Calculations on a BaDy2MnO5(210) slab (space group #62) with r2SCAN+U yield a surface energy of 1.19 J/m2.
Calculations on a Ba4Nb2O9(01-11) slab (space group #150) with DFT (r2SCAN) yield a surface energy of 0.84 J/m2.